Relaxed structures from a DFT study of the reaction Ga (adatom) + Si (top layer) → Ga (top layer) + Si (adatom) (an adatom's exchange into the top layer) on clean Si0.75Ge0.25(001)-2×1, strained to the lattice of Si (−1.0%)

They can include metastable forms and reference structures, such as a clean host or a free molecule. Learned potentials proposed many of the starting structures, and made any amorphous part.

A slab (GaGe27H32Si85, net moment 1 μB), relaxed in r2SCAN+rVV10 with the first 64 atoms held:
145
Lattice="15.3748 0 0 0 15.3748 0 0 0 22.5" pbc="T T F"
H 1.922 0.796 6.033
H 5.766 0.796 6.033
H 9.609 0.796 6.033
H 13.453 0.758 6
H 1.922 3.047 6.033
H 5.766 3.047 6.033
H 9.609 3.047 6.033
H 13.453 3.085 6
H 1.922 4.64 6.033
H 5.766 4.64 6.033
H 9.609 4.602 6
H 13.453 4.602 6
H 1.922 6.891 6.033
H 5.766 6.891 6.033
H 9.609 6.929 6
H 13.453 6.929 6
H 1.922 8.446 6
H 5.766 8.483 6.033
H 9.609 8.483 6.033
H 13.453 8.483 6.033
H 5.766 10.735 6.033
H 9.609 10.735 6.033
H 13.453 10.735 6.033
H 1.922 10.773 6
H 1.922 12.327 6.033
H 5.766 12.327 6.033
H 9.609 12.327 6.033
H 13.453 12.327 6.033
H 1.922 14.579 6.033
H 5.766 14.579 6.033
H 9.609 14.579 6.033
H 13.453 14.579 6.033
Si 1.922 1.922 7.009
Si 5.766 1.922 7.009
Si 9.609 1.922 7.009
Ge 13.453 1.922 7.009
Si 1.922 5.766 7.009
Si 5.766 5.766 7.009
Ge 9.609 5.766 7.009
Ge 13.453 5.766 7.009
Ge 1.922 9.609 7.009
Si 5.766 9.609 7.009
Si 9.609 9.609 7.009
Si 13.453 9.609 7.009
Si 1.922 13.453 7.009
Si 5.766 13.453 7.009
Si 9.609 13.453 7.009
Si 13.453 13.453 7.009
Si 0 1.922 8.391
Ge 3.844 1.922 8.391
Si 7.687 1.922 8.391
Si 11.531 1.922 8.391
Ge 0 5.766 8.391
Si 3.844 5.766 8.391
Si 7.687 5.766 8.391
Si 11.531 5.766 8.391
Si 0 9.609 8.391
Si 3.844 9.609 8.391
Si 7.687 9.609 8.391
Si 11.531 9.609 8.391
Ge 0 13.453 8.391
Ge 3.844 13.453 8.391
Si 7.687 13.453 8.391
Si 11.531 13.453 8.391
Si 7.602 3.848 9.741
Si 11.562 3.843 9.743
Si 7.644 11.53 9.739
Si 11.535 11.53 9.727
Si 15.361 11.506 9.749
Si 0.005 0.029 9.764
Ge 11.566 0.004 9.787
Si 15.329 3.817 9.773
Si 3.846 3.867 9.774
Si 0.045 7.71 9.756
Si 3.891 7.696 9.769
Ge 7.648 7.687 9.811
Ge 11.557 7.682 9.777
Si 3.855 11.509 9.762
Si 7.653 15.373 9.774
Ge 3.902 15.366 9.857
Ge 9.572 3.84 11.05
Si 1.913 11.526 11.036
Si 9.587 11.52 11.006
Si 9.583 0 11.085
Si 1.894 3.835 11.055
Si 1.962 7.707 11.08
Si 9.62 7.676 11.129
Si 1.906 15.361 11.111
Si 13.511 0.047 11.191
Si 13.432 3.808 11.2
Si 5.731 3.853 11.207
Ge 13.531 7.666 11.205
Ge 13.444 11.529 11.193
Si 5.74 7.721 11.274
Ge 5.754 11.558 11.252
Si 5.827 15.332 11.306
Si 9.603 13.418 12.349
Si 1.916 1.922 12.404
Si 9.598 1.907 12.434
Si 1.915 5.759 12.385
Si 1.976 9.643 12.404
Si 9.64 9.639 12.384
Si 1.983 13.417 12.399
Si 9.628 5.757 12.455
Si 13.509 13.518 12.541
Si 13.433 1.922 12.626
Si 13.469 9.581 12.608
Ge 5.728 1.936 12.675
Ge 13.494 5.709 12.683
Ge 5.733 5.771 12.681
Ge 5.71 9.632 12.782
Si 5.729 13.443 12.763
Si 11.472 9.496 13.836
Si 0.087 9.641 13.838
Si 0.088 13.411 13.825
Ge 11.489 13.579 13.808
Si 11.445 1.841 13.909
Si 7.841 13.38 13.943
Si 3.687 1.838 13.964
Ge 0.06 2.022 13.971
Si 0.156 5.628 13.966
Si 3.69 5.875 13.963
Si 11.462 5.854 13.96
Si 7.866 9.695 13.972
Si 3.673 13.399 14.025
Ge 7.773 2.05 14.052
Ge 7.794 5.673 14.054
Si 3.623 9.703 14.071
Si 8.768 0.013 14.682
Si 10.599 3.848 14.739
Si 2.813 3.857 14.699
Si 1.008 7.666 14.69
Si 8.801 7.703 14.713
Si 1.03 15.363 14.701
Si 11.169 11.516 15.001
Si 0.563 11.532 15.173
Si 8.696 11.547 15.192
Si 3.207 7.735 15.345
Si 10.995 0.009 15.368
Si 11.032 7.721 15.364
Si 0.608 3.859 15.48
Ge 3.291 15.339 15.505
Ge 8.345 3.852 15.701
Ge 3.18 11.569 15.662
Ga 13.532 11.52 15.904

A slab (GaGe27H32Si85, net moment 1 μB), relaxed in r2SCAN+rVV10 with the first 64 atoms held:
145
Lattice="15.3748 0 0 0 15.3748 0 0 0 22.5" pbc="T T F"
H 1.922 0.796 6.033
H 5.766 0.796 6.033
H 9.609 0.796 6.033
H 13.453 0.758 6
H 1.922 3.047 6.033
H 5.766 3.047 6.033
H 9.609 3.047 6.033
H 13.453 3.085 6
H 1.922 4.64 6.033
H 5.766 4.64 6.033
H 9.609 4.602 6
H 13.453 4.602 6
H 1.922 6.891 6.033
H 5.766 6.891 6.033
H 9.609 6.929 6
H 13.453 6.929 6
H 1.922 8.446 6
H 5.766 8.483 6.033
H 9.609 8.483 6.033
H 13.453 8.483 6.033
H 5.766 10.735 6.033
H 9.609 10.735 6.033
H 13.453 10.735 6.033
H 1.922 10.773 6
H 1.922 12.327 6.033
H 5.766 12.327 6.033
H 9.609 12.327 6.033
H 13.453 12.327 6.033
H 1.922 14.579 6.033
H 5.766 14.579 6.033
H 9.609 14.579 6.033
H 13.453 14.579 6.033
Si 1.922 1.922 7.009
Si 5.766 1.922 7.009
Si 9.609 1.922 7.009
Ge 13.453 1.922 7.009
Si 1.922 5.766 7.009
Si 5.766 5.766 7.009
Ge 9.609 5.766 7.009
Ge 13.453 5.766 7.009
Ge 1.922 9.609 7.009
Si 5.766 9.609 7.009
Si 9.609 9.609 7.009
Si 13.453 9.609 7.009
Si 1.922 13.453 7.009
Si 5.766 13.453 7.009
Si 9.609 13.453 7.009
Si 13.453 13.453 7.009
Si 0 1.922 8.391
Ge 3.844 1.922 8.391
Si 7.687 1.922 8.391
Si 11.531 1.922 8.391
Ge 0 5.766 8.391
Si 3.844 5.766 8.391
Si 7.687 5.766 8.391
Si 11.531 5.766 8.391
Si 0 9.609 8.391
Si 3.844 9.609 8.391
Si 7.687 9.609 8.391
Si 11.531 9.609 8.391
Ge 0 13.453 8.391
Ge 3.844 13.453 8.391
Si 7.687 13.453 8.391
Si 11.531 13.453 8.391
Si 7.631 3.841 9.732
Si 11.592 3.846 9.733
Si 3.849 7.691 9.75
Si 7.703 11.526 9.743
Si 11.568 11.528 9.745
Si 7.648 0.006 9.774
Ge 11.546 0 9.8
Si 15.328 0.025 9.781
Si 15.365 3.813 9.769
Si 3.883 3.865 9.765
Ge 7.616 7.69 9.787
Ge 11.522 7.688 9.782
Si 15.357 7.719 9.758
Si 0.005 11.504 9.767
Si 3.882 11.51 9.757
Ge 3.873 15.372 9.855
Si 1.941 3.836 11.046
Ge 9.612 3.826 11.029
Si 1.908 7.698 11.046
Si 1.952 11.521 11.044
Si 9.566 0.011 11.108
Si 9.565 7.696 11.111
Si 9.641 11.517 11.051
Si 1.864 15.371 11.102
Si 5.767 3.838 11.193
Si 13.474 3.799 11.185
Si 5.694 7.683 11.223
Ge 13.473 7.732 11.245
Ge 13.476 11.532 11.239
Ge 5.801 11.563 11.216
Si 13.462 0.006 11.253
Si 5.803 15.37 11.28
Si 1.923 1.931 12.402
Si 9.587 1.929 12.448
Si 1.896 5.766 12.366
Si 9.496 5.763 12.377
Si 1.923 9.614 12.392
Si 9.662 9.61 12.425
Si 1.934 13.427 12.402
Si 9.609 13.435 12.386
Si 13.437 1.926 12.638
Ge 13.498 5.719 12.63
Ge 5.711 5.755 12.65
Ge 5.786 1.947 12.697
Ge 5.738 9.593 12.675
Si 13.452 9.629 12.728
Si 5.799 13.471 12.691
Si 13.503 13.479 12.657
Si 11.378 5.748 13.729
Si 11.454 1.979 13.939
Si 3.718 2.08 13.938
Si 3.673 5.654 13.93
Si 0.132 5.874 13.945
Si 0.11 9.52 13.933
Si 7.804 9.577 13.919
Si 3.766 13.328 13.913
Ge 11.469 13.352 13.948
Si 0.116 13.545 13.944
Si 7.822 13.541 13.948
Ge 0.067 1.822 13.975
Ge 7.749 5.627 14.01
Si 3.703 9.714 13.966
Si 11.437 9.694 13.987
Ge 7.845 1.982 14.063
Ge 2.877 0.002 14.73
Si 1.016 3.862 14.715
Si 2.817 7.688 14.673
Si 0.991 11.534 14.695
Si 8.741 11.543 14.695
Si 10.501 15.373 14.72
Si 10.658 3.906 15.028
Si 10.822 7.65 15.015
Si 8.442 7.652 15.057
Si 3.233 3.864 15.428
Si 0.597 7.702 15.396
Si 8.301 15.361 15.388
Ge 3.277 11.544 15.543
Si 10.949 11.507 15.455
Si 0.584 15.329 15.459
Ge 8.22 3.854 15.707
Ga 11.416 5.74 16.502

A slab (GaGe27H32Si85, net moment 1 μB), relaxed in r2SCAN+rVV10 with the first 64 atoms held:
145
Lattice="15.3748 0 0 0 15.3748 0 0 0 22.5" pbc="T T F"
H 1.922 0.796 6.033
H 5.766 0.796 6.033
H 9.609 0.796 6.033
H 13.453 0.758 6
H 1.922 3.047 6.033
H 5.766 3.047 6.033
H 9.609 3.047 6.033
H 13.453 3.085 6
H 1.922 4.64 6.033
H 5.766 4.64 6.033
H 9.609 4.602 6
H 13.453 4.602 6
H 1.922 6.891 6.033
H 5.766 6.891 6.033
H 9.609 6.929 6
H 13.453 6.929 6
H 1.922 8.446 6
H 5.766 8.483 6.033
H 9.609 8.483 6.033
H 13.453 8.483 6.033
H 5.766 10.735 6.033
H 9.609 10.735 6.033
H 13.453 10.735 6.033
H 1.922 10.773 6
H 1.922 12.327 6.033
H 5.766 12.327 6.033
H 9.609 12.327 6.033
H 13.453 12.327 6.033
H 1.922 14.579 6.033
H 5.766 14.579 6.033
H 9.609 14.579 6.033
H 13.453 14.579 6.033
Si 1.922 1.922 7.009
Si 5.766 1.922 7.009
Si 9.609 1.922 7.009
Ge 13.453 1.922 7.009
Si 1.922 5.766 7.009
Si 5.766 5.766 7.009
Ge 9.609 5.766 7.009
Ge 13.453 5.766 7.009
Ge 1.922 9.609 7.009
Si 5.766 9.609 7.009
Si 9.609 9.609 7.009
Si 13.453 9.609 7.009
Si 1.922 13.453 7.009
Si 5.766 13.453 7.009
Si 9.609 13.453 7.009
Si 13.453 13.453 7.009
Si 0 1.922 8.391
Ge 3.844 1.922 8.391
Si 7.687 1.922 8.391
Si 11.531 1.922 8.391
Ge 0 5.766 8.391
Si 3.844 5.766 8.391
Si 7.687 5.766 8.391
Si 11.531 5.766 8.391
Si 0 9.609 8.391
Si 3.844 9.609 8.391
Si 7.687 9.609 8.391
Si 11.531 9.609 8.391
Ge 0 13.453 8.391
Ge 3.844 13.453 8.391
Si 7.687 13.453 8.391
Si 11.531 13.453 8.391
Si 7.653 0.007 9.749
Si 7.619 3.843 9.748
Si 11.567 3.843 9.737
Si 7.647 11.525 9.736
Si 11.532 11.529 9.734
Ge 11.567 -0.002 9.797
Si 15.358 0.029 9.768
Si 15.328 3.818 9.775
Si 3.851 3.867 9.771
Si 0.02 7.717 9.773
Si 3.9 7.691 9.752
Ge 7.684 7.685 9.807
Ge 11.573 7.688 9.793
Si 3.84 11.507 9.762
Si 15.353 11.501 9.757
Ge 3.902 15.373 9.84
Si 1.967 7.698 11.049
Si 9.586 11.504 11.014
Si 1.903 0.011 11.08
Si 9.568 0.006 11.067
Si 1.896 3.841 11.053
Ge 9.598 3.841 11.064
Si 1.902 11.528 11.054
Si 13.503 0.015 11.233
Si 5.736 3.848 11.197
Si 13.428 3.821 11.202
Si 5.759 7.693 11.227
Si 9.646 7.693 11.155
Ge 5.741 11.547 11.226
Ge 13.441 11.51 11.209
Ge 13.522 7.722 11.281
Si 5.829 15.357 11.263
Si 9.452 13.429 12.304
Si 1.915 1.927 12.398
Si 9.582 1.892 12.431
Si 1.916 5.768 12.377
Si 1.927 9.614 12.4
Si 9.642 9.645 12.434
Si 1.908 13.458 12.388
Si 9.629 5.76 12.465
Si 13.433 1.926 12.624
Si 13.53 13.467 12.591
Ge 5.742 1.937 12.663
Ge 13.474 5.72 12.701
Ge 5.742 5.765 12.661
Ge 5.792 9.587 12.709
Si 13.456 9.641 12.74
Si 5.769 13.467 12.68
Ge 11.397 13.453 13.667
Si 3.701 1.827 13.943
Si 11.444 1.918 13.911
Si 3.7 5.872 13.939
Si 0.118 9.733 13.95
Si 0.101 13.33 13.934
Si 7.772 13.303 13.925
Si 3.733 13.592 13.899
Ge 0.057 2.033 13.965
Ge 7.795 2.007 14.015
Si 0.152 5.653 13.958
Ge 7.788 5.681 14.042
Si 11.445 5.877 13.996
Si 3.723 9.463 13.955
Si 11.428 9.567 13.986
Si 7.851 9.758 13.979
Si 2.83 3.851 14.678
Si 0.998 7.699 14.68
Si 8.728 7.742 14.709
Ge 2.874 11.537 14.742
Si 0.976 15.349 14.693
Si 10.527 3.896 14.77
Si 10.615 11.561 14.964
Si 8.374 15.29 14.994
Si 10.747 15.335 15.037
Si 3.209 7.671 15.412
Si 10.947 7.722 15.403
Si 0.569 11.538 15.439
Ge 3.261 -0.001 15.529
Si 0.629 3.875 15.464
Si 8.24 11.567 15.482
Ge 8.271 3.833 15.679
Ga 11.266 13.407 16.523

A slab (GaGe27H32Si85, net moment 1 μB), relaxed in r2SCAN+rVV10 with the first 64 atoms held:
145
Lattice="15.3748 0 0 0 15.3748 0 0 0 22.5" pbc="T T F"
H 1.922 0.796 6.033
H 5.766 0.796 6.033
H 9.609 0.796 6.033
H 13.453 0.758 6
H 1.922 3.047 6.033
H 5.766 3.047 6.033
H 9.609 3.047 6.033
H 13.453 3.085 6
H 1.922 4.64 6.033
H 5.766 4.64 6.033
H 9.609 4.602 6
H 13.453 4.602 6
H 1.922 6.891 6.033
H 5.766 6.891 6.033
H 9.609 6.929 6
H 13.453 6.929 6
H 1.922 8.446 6
H 5.766 8.483 6.033
H 9.609 8.483 6.033
H 13.453 8.483 6.033
H 5.766 10.735 6.033
H 9.609 10.735 6.033
H 13.453 10.735 6.033
H 1.922 10.773 6
H 1.922 12.327 6.033
H 5.766 12.327 6.033
H 9.609 12.327 6.033
H 13.453 12.327 6.033
H 1.922 14.579 6.033
H 5.766 14.579 6.033
H 9.609 14.579 6.033
H 13.453 14.579 6.033
Si 1.922 1.922 7.009
Si 5.766 1.922 7.009
Si 9.609 1.922 7.009
Ge 13.453 1.922 7.009
Si 1.922 5.766 7.009
Si 5.766 5.766 7.009
Ge 9.609 5.766 7.009
Ge 13.453 5.766 7.009
Ge 1.922 9.609 7.009
Si 5.766 9.609 7.009
Si 9.609 9.609 7.009
Si 13.453 9.609 7.009
Si 1.922 13.453 7.009
Si 5.766 13.453 7.009
Si 9.609 13.453 7.009
Si 13.453 13.453 7.009
Si 0 1.922 8.391
Ge 3.844 1.922 8.391
Si 7.687 1.922 8.391
Si 11.531 1.922 8.391
Ge 0 5.766 8.391
Si 3.844 5.766 8.391
Si 7.687 5.766 8.391
Si 11.531 5.766 8.391
Si 0 9.609 8.391
Si 3.844 9.609 8.391
Si 7.687 9.609 8.391
Si 11.531 9.609 8.391
Ge 0 13.453 8.391
Ge 3.844 13.453 8.391
Si 7.687 13.453 8.391
Si 11.531 13.453 8.391
Si 11.565 3.843 9.738
Si 7.619 3.851 9.748
Si 3.888 7.688 9.748
Si 7.653 11.535 9.736
Si 11.536 11.532 9.734
Ge 11.579 -0.001 9.803
Si 15.351 0.025 9.78
Si 15.327 3.817 9.776
Si 3.85 3.868 9.773
Si 0.024 7.709 9.758
Ge 7.658 7.677 9.79
Ge 11.56 7.687 9.788
Si 3.84 11.51 9.763
Si 15.354 11.512 9.756
Ge 3.902 15.373 9.838
Si 7.684 15.372 9.77
Si 1.959 7.694 11.047
Si 9.589 11.542 11.016
Si 1.906 0.01 11.081
Si 1.895 3.838 11.055
Ge 9.595 3.85 11.064
Si 9.611 7.67 11.122
Si 1.902 11.533 11.055
Si 9.604 15.361 11.114
Si 13.427 3.806 11.202
Si 5.737 3.854 11.2
Si 5.741 7.675 11.22
Ge 13.528 7.699 11.246
Ge 5.746 11.554 11.223
Ge 13.444 11.55 11.21
Si 13.5 0.005 11.263
Si 5.835 15.36 11.253
Si 9.545 9.636 12.343
Si 1.912 1.926 12.402
Si 9.598 1.912 12.437
Si 1.918 5.767 12.378
Si 1.906 9.613 12.392
Si 9.641 13.412 12.405
Si 1.922 13.46 12.393
Si 9.622 5.773 12.471
Si 13.409 1.925 12.644
Ge 5.736 1.934 12.658
Ge 13.486 5.713 12.685
Ge 5.75 5.762 12.68
Ge 5.732 9.579 12.681
Si 13.484 9.631 12.653
Si 5.767 13.478 12.674
Si 13.492 13.473 12.666
Si 11.402 9.639 13.727
Si 3.699 1.828 13.946
Si 11.421 1.845 13.939
Si 3.699 5.873 13.943
Si 7.797 9.622 13.912
Si 0.098 9.729 13.942
Si 0.111 13.333 13.93
Si 7.799 13.413 13.901
Si 3.74 13.596 13.915
Ge 0.05 2.025 13.967
Ge 7.77 2.047 14.037
Si 0.153 5.644 13.956
Ge 7.818 5.691 14.035
Si 11.466 5.817 13.991
Si 3.689 9.459 13.951
Ge 11.466 13.492 13.98
Si 8.738 0.009 14.689
Si 2.832 3.851 14.684
Si 0.981 7.695 14.676
Ge 2.86 11.539 14.741
Si 0.98 15.348 14.702
Si 10.532 3.834 14.774
Si 8.47 7.734 15.075
Si 10.824 7.796 15.102
Si 8.479 11.515 15.088
Si 10.873 11.456 15.15
Si 10.945 0.023 15.404
Si 3.191 7.67 15.416
Si 0.555 11.534 15.432
Ge 3.267 0.007 15.539
Si 0.629 3.867 15.463
Ge 8.271 3.856 15.689
Ga 11.964 9.61 16.507

A slab (GaGe27H32Si85, net moment 1 μB), relaxed in r2SCAN+rVV10 with the first 64 atoms held:
145
Lattice="15.3748 0 0 0 15.3748 0 0 0 22.5" pbc="T T F"
H 1.922 0.796 6.033
H 5.766 0.796 6.033
H 9.609 0.796 6.033
H 13.453 0.758 6
H 1.922 3.047 6.033
H 5.766 3.047 6.033
H 9.609 3.047 6.033
H 13.453 3.085 6
H 1.922 4.64 6.033
H 5.766 4.64 6.033
H 9.609 4.602 6
H 13.453 4.602 6
H 1.922 6.891 6.033
H 5.766 6.891 6.033
H 9.609 6.929 6
H 13.453 6.929 6
H 1.922 8.446 6
H 5.766 8.483 6.033
H 9.609 8.483 6.033
H 13.453 8.483 6.033
H 5.766 10.735 6.033
H 9.609 10.735 6.033
H 13.453 10.735 6.033
H 1.922 10.773 6
H 1.922 12.327 6.033
H 5.766 12.327 6.033
H 9.609 12.327 6.033
H 13.453 12.327 6.033
H 1.922 14.579 6.033
H 5.766 14.579 6.033
H 9.609 14.579 6.033
H 13.453 14.579 6.033
Si 1.922 1.922 7.009
Si 5.766 1.922 7.009
Si 9.609 1.922 7.009
Ge 13.453 1.922 7.009
Si 1.922 5.766 7.009
Si 5.766 5.766 7.009
Ge 9.609 5.766 7.009
Ge 13.453 5.766 7.009
Ge 1.922 9.609 7.009
Si 5.766 9.609 7.009
Si 9.609 9.609 7.009
Si 13.453 9.609 7.009
Si 1.922 13.453 7.009
Si 5.766 13.453 7.009
Si 9.609 13.453 7.009
Si 13.453 13.453 7.009
Si 0 1.922 8.391
Ge 3.844 1.922 8.391
Si 7.687 1.922 8.391
Si 11.531 1.922 8.391
Ge 0 5.766 8.391
Si 3.844 5.766 8.391
Si 7.687 5.766 8.391
Si 11.531 5.766 8.391
Si 0 9.609 8.391
Si 3.844 9.609 8.391
Si 7.687 9.609 8.391
Si 11.531 9.609 8.391
Ge 0 13.453 8.391
Ge 3.844 13.453 8.391
Si 7.687 13.453 8.391
Si 11.531 13.453 8.391
Si 7.609 3.85 9.743
Si 11.556 3.847 9.742
Si 3.89 7.686 9.742
Si 7.666 11.528 9.737
Si 11.549 11.535 9.731
Si 7.675 0.001 9.765
Si 15.343 0.024 9.781
Si 15.326 3.816 9.772
Si 3.847 3.868 9.775
Si 0.021 7.714 9.765
Ge 7.674 7.682 9.794
Ge 11.579 7.682 9.781
Si 3.837 11.512 9.759
Si 15.35 11.509 9.762
Ge 3.9 15.372 9.841
Ge 11.569 15.371 9.808
Si 1.963 7.696 11.044
Si 9.608 11.536 11.013
Si 1.9 0.009 11.079
Si 1.891 3.838 11.055
Ge 9.575 3.848 11.064
Si 9.64 7.674 11.119
Si 1.903 11.534 11.057
Si 9.584 15.365 11.111
Si 13.427 3.802 11.196
Si 5.734 3.852 11.203
Si 5.746 7.672 11.206
Ge 13.445 11.541 11.228
Ge 5.749 11.565 11.207
Ge 13.526 7.723 11.268
Si 5.836 15.36 11.258
Si 13.492 15.37 11.269
Si 9.752 9.631 12.345
Si 1.906 1.924 12.4
Si 9.589 1.913 12.441
Si 1.911 5.769 12.374
Si 1.932 9.612 12.392
Si 9.626 13.414 12.393
Si 1.912 13.462 12.395
Si 9.593 5.777 12.463
Si 13.407 1.922 12.637
Ge 5.741 9.587 12.647
Ge 5.734 1.934 12.664
Ge 13.495 5.712 12.666
Ge 5.738 5.767 12.677
Si 13.474 9.641 12.711
Si 5.766 13.473 12.679
Si 13.462 13.466 12.679
Si 7.88 9.612 13.733
Si 3.693 1.825 13.944
Si 11.422 1.831 13.935
Si 11.456 5.779 13.937
Si 3.691 5.873 13.937
Si 0.124 9.734 13.941
Si 11.466 9.746 13.941
Si 0.097 13.332 13.931
Si 7.792 13.405 13.925
Si 3.738 13.603 13.909
Ge 0.045 2.023 13.965
Ge 7.767 2.046 14.047
Si 0.151 5.65 13.961
Si 3.718 9.462 13.954
Ge 11.416 13.398 13.972
Ge 7.79 5.686 14.055
Si 8.748 0.007 14.71
Si 2.824 3.85 14.676
Si 0.995 7.7 14.678
Ge 2.876 11.542 14.733
Si 0.971 15.344 14.702
Si 10.534 3.819 14.762
Si 10.849 7.76 15.02
Si 8.664 11.486 14.953
Si 8.468 7.764 15.062
Si 10.957 15.356 15.349
Si 3.211 7.669 15.417
Si 0.583 11.538 15.429
Ge 3.261 0.007 15.54
Si 0.626 3.866 15.459
Si 11.032 11.501 15.486
Ge 8.28 3.853 15.708
Ga 7.981 9.707 16.534

A slab (GaGe27H32Si85, net moment 1 μB), relaxed in r2SCAN+rVV10 with the first 64 atoms held:
145
Lattice="15.3748 0 0 0 15.3748 0 0 0 22.5" pbc="T T F"
H 1.922 0.796 6.033
H 5.766 0.796 6.033
H 9.609 0.796 6.033
H 13.453 0.758 6
H 1.922 3.047 6.033
H 5.766 3.047 6.033
H 9.609 3.047 6.033
H 13.453 3.085 6
H 1.922 4.64 6.033
H 5.766 4.64 6.033
H 9.609 4.602 6
H 13.453 4.602 6
H 1.922 6.891 6.033
H 5.766 6.891 6.033
H 9.609 6.929 6
H 13.453 6.929 6
H 1.922 8.446 6
H 5.766 8.483 6.033
H 9.609 8.483 6.033
H 13.453 8.483 6.033
H 5.766 10.735 6.033
H 9.609 10.735 6.033
H 13.453 10.735 6.033
H 1.922 10.773 6
H 1.922 12.327 6.033
H 5.766 12.327 6.033
H 9.609 12.327 6.033
H 13.453 12.327 6.033
H 1.922 14.579 6.033
H 5.766 14.579 6.033
H 9.609 14.579 6.033
H 13.453 14.579 6.033
Si 1.922 1.922 7.009
Si 5.766 1.922 7.009
Si 9.609 1.922 7.009
Ge 13.453 1.922 7.009
Si 1.922 5.766 7.009
Si 5.766 5.766 7.009
Ge 9.609 5.766 7.009
Ge 13.453 5.766 7.009
Ge 1.922 9.609 7.009
Si 5.766 9.609 7.009
Si 9.609 9.609 7.009
Si 13.453 9.609 7.009
Si 1.922 13.453 7.009
Si 5.766 13.453 7.009
Si 9.609 13.453 7.009
Si 13.453 13.453 7.009
Si 0 1.922 8.391
Ge 3.844 1.922 8.391
Si 7.687 1.922 8.391
Si 11.531 1.922 8.391
Ge 0 5.766 8.391
Si 3.844 5.766 8.391
Si 7.687 5.766 8.391
Si 11.531 5.766 8.391
Si 0 9.609 8.391
Si 3.844 9.609 8.391
Si 7.687 9.609 8.391
Si 11.531 9.609 8.391
Ge 0 13.453 8.391
Ge 3.844 13.453 8.391
Si 7.687 13.453 8.391
Si 11.531 13.453 8.391
Si 7.598 3.848 9.738
Si 11.563 3.845 9.745
Si 3.9 7.687 9.747
Si 7.655 11.531 9.738
Si 11.533 11.533 9.732
Si 7.665 0.002 9.76
Ge 11.579 0.001 9.794
Si 15.355 0.024 9.775
Si 15.325 3.819 9.783
Si 3.832 3.87 9.78
Si 0.027 7.712 9.76
Ge 7.673 7.682 9.796
Ge 11.571 7.682 9.774
Si 3.86 11.514 9.755
Si 15.365 11.505 9.768
Ge 3.889 15.367 9.851
Ge 9.569 3.842 11.045
Si 1.968 7.674 11.039
Si 1.933 11.532 11.05
Si 9.593 11.524 11.02
Si 9.592 0.003 11.077
Si 1.882 3.846 11.083
Si 9.641 7.678 11.121
Si 1.888 15.368 11.104
Si 13.503 0.016 11.246
Si 13.428 3.816 11.217
Si 5.722 3.857 11.196
Si 5.758 7.69 11.224
Ge 13.52 7.692 11.242
Ge 13.434 11.537 11.212
Ge 5.757 11.558 11.232
Si 5.83 15.357 11.264
Si 2.047 9.603 12.34
Si 1.903 1.917 12.412
Si 9.587 1.909 12.425
Si 1.899 5.779 12.414
Si 9.62 5.76 12.447
Si 9.637 9.629 12.393
Si 1.94 13.43 12.417
Si 9.582 13.435 12.359
Si 13.41 1.921 12.643
Si 13.474 13.479 12.634
Ge 5.723 1.941 12.654
Ge 13.482 5.726 12.712
Ge 5.72 5.771 12.664
Ge 5.791 9.587 12.698
Si 13.434 9.618 12.659
Si 5.778 13.478 12.696
Si 0.162 9.621 13.711
Si 3.689 1.847 13.947
Si 11.415 1.834 13.92
Si 3.743 9.462 13.949
Si 11.445 9.496 13.947
Si 7.811 13.335 13.926
Si 0.082 13.421 13.924
Si 3.739 13.568 13.92
Ge 11.443 13.563 13.923
Ge 0.041 2.042 13.984
Ge 7.757 2.049 14.032
Si 0.152 5.701 13.997
Ge 7.777 5.683 14.031
Si 3.689 5.908 13.963
Si 11.437 5.859 13.971
Si 7.854 9.741 13.954
Si 1.026 0.024 14.734
Si 10.572 3.849 14.732
Si 2.828 3.881 14.678
Si 8.732 7.73 14.711
Si 10.537 11.509 14.687
Si 8.691 15.362 14.673
Si 0.908 7.73 14.936
Si 0.779 11.476 15.048
Ge 3.228 11.514 15.055
Si 10.909 0.035 15.414
Si 10.959 7.691 15.415
Si 8.32 11.548 15.427
Ge 3.309 0.007 15.526
Si 0.633 3.889 15.453
Si 3.277 7.711 15.468
Ge 8.315 3.858 15.685
Ga 0.222 9.546 16.508
